- elementary step cyclo[C(CH2CH3)CH2CH2CH2CH]* → cyclo[C(CH2CH3)CH2CH2CHCH]* + H* on the Mo(110) surface: harmonic transition-state theory on RPBE//rev-vdW-DF2 log10 of the forward rate constant in s⁻¹ (200 °C) 9.3, log10 of the forward rate constant in s⁻¹ (300 °C) 9.9, log10 of the forward rate constant in s⁻¹ (400 °C) 10.4, log10 of the backward rate constant in s⁻¹ (300 °C, per site at unit coverages) 5.5, log10 of the reaction probability per collision from the gas (300 °C) -8.5
- amorphous mixed oxide of indium, gallium and zinc in the atomic proportions 3:1:2, Zn atom (bonded to 4 O; 2.47 Å from the defect) at interstitial H (charge +1; as a hydroxyl; nearest metals Zn at 2.3 Å, Zn at 2.5 Å, Zn at 2.5 Å, In at 2.6 Å and In at 2.7 Å): HSE06 on r²SCAN geometries (remark: such values missed their lab check; a learned potential made the glass) quadrupole coupling C_Q of ⁶⁷Zn 25.4 MHz
- gas-phase reaction Al(Me-amd)(C2H5)2 → Al(Me-amd)(C2H5)(CH2) + CH3, Me-amd: N,N'-dimethylacetamidinate: optB88-vdW//PBE0-D3(BJ) (remark: not checked against measurements) reaction enthalpy at 298 K 338.2 kJ/mol
- Cu_3 on TiN(111):NH, with NH in all sites of the next N layer, no reaction with the surface: PBEsol (remark: the same calculation in r2SCAN+rVV10 missed its lab check; a lower flat form between the capping groups may have been missed; an idealized termination) energy of the heaped or upright form less the flat-lying form -2.16 eV
- an isolated pair of neutral Cl and Ti atoms, lowest electronic state found: scalar-relativistic r²SCAN highest occupied orbital energy (1.8 Å apart) -3.19 eV, highest occupied orbital energy (2 Å apart) -3.62 eV
- clean NiSi(010) surface (indexed in Pnma with b as the shortest axis), surface Ni atom (bonded to 4 Si, and to Cl of the adsorbate; 0.1 Å above the adsorbate-free surface's top heavy atom; one of 2 alike) beside intact adsorbed SiHCl3, areal coverage of 0.89 per square nanometer: RPBE ΔSCF on r²SCAN+rVV10 geometries (remark: its lab check passed, but had no case like this; the thin slab distorts; the surface is metastable, as it has a lower form; at best metastable, as a reacted form is lower) core-level Ni 2p3/2 binding-energy shift (relative to the substrate's own line) -0.84 eV
- gas-phase dissociative ionization e⁻ + MoCp2(NH2)2 → MoCp2(NH2)⁺ + NH2 + 2 e⁻: B2GP-PLYP-D3(BJ)//ωB97X-D3(BJ) (remark: not checked against measurements) thermochemical threshold energy at 0 K 7.15 eV
- cubic elemental rhodium (Rh) in No. 225, randomly distributed H interstitials, concentration of 5.8 per 100 host sites: PBEsol density of states at the Fermi level 1.2 states/(eV atom)